First-principles data

CoPt12Ni3 (P4/mmm)
functional: DFT (PBEsol)
magnetization M: 0.36 μB per atom

NiPt2Fe (#123), biaxially strained by +0.75% in the (001) plane
functional: rMS-RPBEl
DOS within ~0.2 eV of EF: 0.665 states/eV per atom
mean Fermi speed: 4.084 10⁵ m/s
spin polarization P close to the Fermi level: -55.53 %
maximum spin magnetic moment on a single atom: 3.352 μ_B
ΔE vs. the undeformed cell: 1.395 meV atom⁻¹
mean in-plane stress (negative in compression): 2.317 GPa

CdCa (#62)
functional: DFT (PBEsol)
E_f: -0.31 eV per atom

Al5Cu6Ta (#65)
functional: LDA (VWN)
DOS within ~0.4 eV of EF: 0.394 states/eV per atom

CdLaPS (#166)
functional: optB88-vdW
computed minimum direct band gap: 0.645 eV

MoCr4Ti2Ta (#47)
functional: DFT (PBEsol)
DOS within ~0.2 eV of EF: 1.144 states/eV per atom
Hill-averaged shear modulus GH: 53.20 GPa
Hill-averaged Young's modulus: 147.2 GPa
ν (Hill average): 0.384
polycrystalline longitudinal elastic wave velocity vl: 5.622 km s⁻¹
polycrystalline shear wave velocity: 2.443 km s⁻¹

WMoS4 (Pmma)
functional: BEEF-vdW
remark: doubtful: it includes the strain energy of another functional's geometry
energy relative to the P-6m2 ordering with 0% unlike pairs: -2.227 meV atom⁻¹

CaMgF4 (Cmcm)
functional: B1WC
computed minimum direct band gap: 7.899 eV